{"compound": "tetragonal ordered Hf2.5Ti0.5Zn2", "space_group": "P4/mmm", "method": "r2SCAN", "mean Bader atomic volume of hafnium [Å³]": 18.2, "mean Bader atomic volume of titanium [Å³]": 14.8, "mean Bader atomic volume of zinc [Å³]": 19.1}
{"compound": "orthorhombic PtPdZr", "space_group": "Cmcm", "method": "r2SCAN", "mean Bader atomic volume of zirconium [Å³]": 12.8, "mean Bader atomic volume of palladium [Å³]": 17.6, "mean Bader atomic volume of platinum [Å³]": 21.9}
{"compound": "trigonal V2TaSe2S4", "space_group": "P3m1", "method": "r²SCAN+rVV10", "mean Bader atomic volume of tantalum [Å³]": 13.2, "mean Bader atomic volume of vanadium [Å³]": 9.2, "mean Bader atomic volume of selenium [Å³]": 25.6, "mean Bader atomic volume of sulfur [Å³]": 23.9}
{"compound": "orthorhombic HgCuRb2Br5", "space_group": "Cmc21", "method": "r²SCAN+rVV10", "mean Bader atomic volume of rubidium [Å³]": 27.5, "mean Bader atomic volume of copper [Å³]": 16.4, "mean Bader atomic volume of mercury [Å³]": 21.9, "mean Bader atomic volume of bromine [Å³]": 37.9}
{"compound": "tetragonal ZnNi3", "space_group": "I4/mmm", "method": "r2SCAN", "mean Bader atomic volume of nickel [Å³]": 11.2, "mean Bader atomic volume of zinc [Å³]": 10.5}
{"compound": "BaCaBiBr", "space_group": "R-3m", "method": "r²SCAN+rVV10", "mean Bader atomic volume of barium [Å³]": 29.6, "mean Bader atomic volume of calcium [Å³]": 17.6, "mean Bader atomic volume of bismuth [Å³]": 66.2, "mean Bader atomic volume of bromine [Å³]": 40.3}
{"compound": "hexagonal GaAu2Y", "space_group": "P63/mmc", "method": "r2SCAN", "mean Bader atomic volume of yttrium [Å³]": 14.9, "mean Bader atomic volume of gold [Å³]": 24.3, "mean Bader atomic volume of gallium [Å³]": 17.1}
{"compound": "triclinic MoYON2", "space_group": "P1", "method": "r2SCAN", "mean Bader atomic volume of yttrium [Å³]": 12.5, "mean Bader atomic volume of molybdenum [Å³]": 9.9, "mean Bader atomic volume of oxygen [Å³]": 12.1, "mean Bader atomic volume of nitrogen [Å³]": 12.5}
{"compound": "cubic IrNi4Sc", "space_group": "F-43m", "method": "r2SCAN", "mean Bader atomic volume of scandium [Å³]": 9.4, "mean Bader atomic volume of nickel [Å³]": 11.4, "mean Bader atomic volume of iridium [Å³]": 19.7}
{"compound": "hexagonal Al3Cu2Ce", "space_group": "P6/mmm", "method": "r2SCAN", "mean Bader atomic volume of cerium [Å³]": 21.2, "mean Bader atomic volume of copper [Å³]": 20.0, "mean Bader atomic volume of aluminum [Å³]": 13.9}
{"compound": "monoclinic C15H12ClN3O5", "space_group": "P21", "method": "r²SCAN+rVV10", "mean Bader atomic volume of carbon [Å³]": 9.4, "mean Bader atomic volume of hydrogen [Å³]": 5.6, "mean Bader atomic volume of oxygen [Å³]": 15.8, "mean Bader atomic volume of nitrogen [Å³]": 10.0, "mean Bader atomic volume of chlorine [Å³]": 31.1}
{"compound": "triclinic C14H10Co2O10", "space_group": "P-1", "method": "r²SCAN+rVV10", "mean Bader atomic volume of cobalt [Å³]": 10.4, "mean Bader atomic volume of hydrogen [Å³]": 6.4, "mean Bader atomic volume of carbon [Å³]": 9.1, "mean Bader atomic volume of oxygen [Å³]": 18.4}
{"compound": "trigonal Pa2AsON", "space_group": "P3m1", "method": "r2SCAN", "mean Bader atomic volume of protactinium [Å³]": 18.9, "mean Bader atomic volume of arsenic [Å³]": 26.7, "mean Bader atomic volume of oxygen [Å³]": 11.3, "mean Bader atomic volume of nitrogen [Å³]": 13.4}
{"compound": "monoclinic Al2S3", "space_group": "C2/m", "method": "r2SCAN", "mean Bader atomic volume of aluminum [Å³]": 5.0, "mean Bader atomic volume of sulfur [Å³]": 28.1}
{"compound": "NiPd3Ge4", "space_group": "Pm", "method": "r2SCAN", "mean Bader atomic volume of nickel [Å³]": 12.4, "mean Bader atomic volume of palladium [Å³]": 16.9, "mean Bader atomic volume of germanium [Å³]": 15.2}
{"compound": "hexagonal Zn3RuSc2", "space_group": "P63/mmc", "method": "r2SCAN", "mean Bader atomic volume of scandium [Å³]": 11.8, "mean Bader atomic volume of ruthenium [Å³]": 23.6, "mean Bader atomic volume of zinc [Å³]": 16.6}
{"compound": "tetragonal WOI3", "space_group": "P42/mnm", "method": "r²SCAN+U+rVV10", "mean Bader atomic volume of tungsten [Å³]": 13.8, "mean Bader atomic volume of oxygen [Å³]": 13.6, "mean Bader atomic volume of iodine [Å³]": 41.7}
{"compound": "orthorhombic IrRh4Ni", "space_group": "Cmc21", "method": "r2SCAN", "mean Bader atomic volume of nickel [Å³]": 10.2, "mean Bader atomic volume of rhodium [Å³]": 13.8, "mean Bader atomic volume of iridium [Å³]": 15.3}
{"compound": "SrLaPt2", "space_group": "P21/m", "method": "r2SCAN", "mean Bader atomic volume of strontium [Å³]": 19.5, "mean Bader atomic volume of lanthanum [Å³]": 21.8, "mean Bader atomic volume of platinum [Å³]": 31.2}
{"compound": "orthorhombic Fe6Sr4O13", "space_group": "Iba2", "method": "r²SCAN+U", "mean Bader atomic volume of strontium [Å³]": 16.0, "mean Bader atomic volume of iron [Å³]": 8.5, "mean Bader atomic volume of oxygen [Å³]": 13.6}
{"compound": "Ba2NbO3N", "space_group": "Immm", "method": "r2SCAN", "mean Bader atomic volume of barium [Å³]": 23.8, "mean Bader atomic volume of niobium [Å³]": 9.2, "mean Bader atomic volume of oxygen [Å³]": 14.5, "mean Bader atomic volume of nitrogen [Å³]": 13.6}
{"compound": "CsH3PO3F", "space_group": "P21/c", "method": "r²SCAN+rVV10", "mean Bader atomic volume of cesium [Å³]": 34.2, "mean Bader atomic volume of hydrogen [Å³]": 4.1, "mean Bader atomic volume of phosphorus [Å³]": 3.8, "mean Bader atomic volume of oxygen [Å³]": 17.6, "mean Bader atomic volume of fluorine [Å³]": 16.8}
{"compound": "monoclinic RhRu2Ni2", "space_group": "C2/m", "method": "r2SCAN", "mean Bader atomic volume of nickel [Å³]": 10.3, "mean Bader atomic volume of ruthenium [Å³]": 13.7, "mean Bader atomic volume of rhodium [Å³]": 13.9}
{"compound": "hexagonal Re5Tb12C15", "space_group": "P-62m", "method": "r2SCAN", "mean Bader atomic volume of terbium [Å³]": 16.2, "mean Bader atomic volume of rhenium [Å³]": 20.9, "mean Bader atomic volume of carbon [Å³]": 14.2}